DFT results

When lithium-doped ZnSe (F-43m) with a dopant concentration of 6.9×10²⁰ atoms/cm³ (3.12% of the zinc replaced) (neutral dopants in a periodic supercell, undoped r2SCAN lattice parameters, without SOC) is calculated with TASK on r²SCAN geometries (remark: not checked against measurements), the calculated undoped band-gap energy E$_{g0}$ is 2.813 eV.
When GaN (P63mc) at a doping level of 1.2×10²¹ cm⁻³ (2.78% substitution of Ga by Ca) (neutral dopants in a periodic supercell, undoped r2SCAN lattice parameters, without SOC) is calculated with DFT (r2SCAN) (remark: not checked against measurements), the calculated undoped band-gap energy E$_{g0}$ is 2.327 eV.
When 2H-MoS$_2$ (space group P63/mmc) with Ta replacing 3.12% of the Mo atoms (5.8×10²⁰ cm⁻³) (non-SOC calculation, bulk layered phase, ordered array of charge-neutral dopants, undoped lattice constants from r2SCAN+rVV10) is calculated with LAK on r²SCAN+rVV10 geometries (remark: not checked against measurements), the calculated undoped band-gap energy E$_{g0}$ is 1.080 eV.
We ran LAK on r²SCAN geometries on heavily doped Si (Fd-3m) with Cd substituting for 1.56% of the host atoms (7.7×10²⁰ cm⁻³) (neutral dopants in a periodic supercell, undoped r2SCAN lattice parameters, without SOC) (remark: not checked against measurements) and found that its calculated undoped band-gap energy E$_{g0}$ is 1.137 eV.
We ran DFT (r2SCAN) on AlAs (F-43m) with Si on 1.56% of the Al sites (3.4×10²⁰ cm⁻³) (periodic array of neutral dopants, at the undoped r2SCAN lattice, no spin-orbit coupling) (remark: not checked against measurements) and found that its calculated undoped band-gap energy E$_{g0}$ is 1.808 eV.
When c-BN:Cd (F-43m) with Cd_B on 1.56% of B sites, 1.3×10²¹ cm⁻³ (neutral dopants in a periodic supercell, undoped r2SCAN lattice parameters, without SOC) is calculated with HSE06 on r²SCAN geometries (remark: not checked against measurements), the calculated undoped band-gap energy E$_{g0}$ is 5.786 eV.
We ran HSE06 on r²SCAN geometries on 3C-SiC (F-43m) with Mg on 3.12% of the Si sites (1.5×10²¹ cm⁻³) (periodic array of neutral dopants, at the undoped r2SCAN lattice, no spin-orbit coupling) (remark: not checked against measurements) and found that its calculated undoped band-gap energy E$_{g0}$ is 2.223 eV.
We ran DFT (r2SCAN) on magnesium-doped SiGe (F-43m) with a dopant concentration of 3.7×10²⁰ atoms/cm³ (1.56% of the germanium replaced) (periodically doped ordered alloy, neutral impurities, r2SCAN cell parameters from before doping, excluding SOC) (remark: not checked against measurements) and found that its calculated undoped band-gap energy E$_{g0}$ is 0.774 eV.
When BP (F-43m) with Si on 6.25% of the B sites (2.7×10²¹ cm⁻³) (periodic array of neutral dopants, at the undoped r2SCAN lattice, no spin-orbit coupling) is calculated with LAK on r²SCAN geometries (remark: not checked against measurements), the calculated undoped band-gap energy E$_{g0}$ is 1.767 eV.
We ran DFT (r2SCAN) on ZnTe (F-43m) with Cu on 6.25% of the Zn sites (1.1×10²¹ cm⁻³) (periodic array of neutral dopants, at the undoped r2SCAN+rVV10 lattice, no spin-orbit coupling) (remark: not checked against measurements) and found that its calculated undoped band-gap energy E$_{g0}$ is 1.860 eV.
We ran HSE06 on r²SCAN geometries on selenium-doped In$_2$O$_3$ (Ia-3) containing 9.5×10²⁰ cm⁻³ of substitutional Se_In (3.12% of that sublattice) (neutral dopant in a periodic supercell, site coordinated by 6 O, undoped r2SCAN lattice parameters, site symmetry 1, without SOC) (remark: not checked against measurements) and found that its calculated undoped band-gap energy E$_{g0}$ is 2.587 eV.
We ran LAK on r²SCAN geometries on BP (F-43m) with Ge on 1.56% of the P sites (6.7×10²⁰ cm⁻³) (periodic array of neutral dopants, at the undoped r2SCAN lattice, no spin-orbit coupling) (remark: not checked against measurements) and found that its calculated undoped band-gap energy E$_{g0}$ is 1.770 eV.
When c-SrTiO$_3$:Sb (Pm-3m) with Sb_Ti on 6.25% of Ti sites, 1.0×10²¹ cm⁻³ (neutral dopants in a periodic supercell, undoped r2SCAN lattice parameters, without SOC) is calculated with HSE06 on r²SCAN geometries (remark: not checked against measurements), the calculated undoped band-gap energy E$_{g0}$ is 3.306 eV.
We ran LAK on r²SCAN geometries on Pmc21 MgZnO$_2$ doped with 1.3×10^21 cm^-3 Si on Zn sites (6.25% substitution) (periodically doped ordered alloy, neutral impurities, r2SCAN cell parameters from before doping, excluding SOC) (remark: not checked against measurements) and found that its calculated undoped band-gap energy E$_{g0}$ is 2.852 eV.
We ran HSE06 on r²SCAN geometries on rutile GeO$_2$ (P42/mnm) with Mo at 6.25% of the Ge positions and a dopant density of 2.2 × 10²¹ /cm³ (neutral dopants in a periodic supercell, undoped r2SCAN lattice parameters, without SOC) (remark: not checked against measurements) and found that its calculated undoped band-gap energy E$_{g0}$ is 3.719 eV.
When AlN (P63mc) at a doping level of 1.3×10²¹ cm⁻³ (2.78% substitution of N by Sb) (neutral dopants in a periodic supercell, undoped r2SCAN lattice parameters, without SOC) is calculated with TASK on r²SCAN geometries (remark: not checked against measurements), the calculated undoped band-gap energy E$_{g0}$ is 5.876 eV.
When ZnO (space group P63mc) with 1.39% Nb occupancy of the Zn sites (5.9×10²⁰ Nb atoms per cm³) (supercell with periodic neutral dopants, lattice constants from r2SCAN for the undoped host, m site, no spin-orbit) is calculated with DFT (r2SCAN) (remark: not checked against measurements), the calculated undoped band-gap energy E$_{g0}$ is 1.232 eV.
We ran HSE06 on r²SCAN geometries on InAlP$_2$ (P-4m2) at a substitutional Ge doping level of 1.4×10²¹/cm³ (12.5% of In positions) (periodically doped ordered alloy, neutral impurities, r2SCAN cell parameters from before doping, excluding SOC) (remark: not checked against measurements) and found that its calculated undoped band-gap energy E$_{g0}$ is 2.265 eV and its calculated shift in bandgap energy from the undoped to the doped crystal (host-like band edges) is -0.037 eV.
When diamond:Si (Fd-3m host, 3.12% Si occupancy of the C sites, 5.5×10²¹ dopants per cm³) (neutral dopants in a periodic supercell, undoped r2SCAN lattice parameters, without SOC) is calculated with TASK on r²SCAN geometries (remark: not checked against measurements), the calculated undoped band-gap energy E$_{g0}$ is 4.302 eV and the calculated gap between occupied and unoccupied bands of the doped supercell at the sampled k-points is 4.029 eV.
We ran DFT (r2SCAN) on mercury-doped InP (F-43m) with a dopant concentration of 6.1×10²⁰ atoms/cm³ (3.12% of the indium replaced) (ordered doping with neutral centers, lattice parameters constrained to undoped r2SCAN+rVV10 values, excluding spin-orbit coupling) (remark: not checked against measurements) and found that its calculated undoped band-gap energy E$_{g0}$ is 1.076 eV.